{"formula": "MgRh₂Ni", "sg": "#119", "xc": "r²SCAN+rVV10", "E_form [eV per atom]": -0.13}
{"formula": "Ti₂Ru₂NiAl", "sg": "#156", "case": "point defect V_Ru× (next to 2 Al, 3 Ni, 3 Ru and 6 Ti), 36-atom supercell, referenced to the pure elements", "xc": "r²SCAN+rVV10", "E_form [eV]": 2.17}
{"formula": "Mn₄Co₃Ni", "sg": "#139", "case": "(100) facet, t_film = 6.0 Å", "xc": "HSE12", "calculated band gap [eV]": 0.00}
{"formula": "CaLaCo₄As₄", "sg": "#123", "xc": "PBEsol", "S-wave velocity of the polycrystalline material [km s⁻¹]": 2.620, "elastic-constant Debye temperature T_D [K]": 344.1}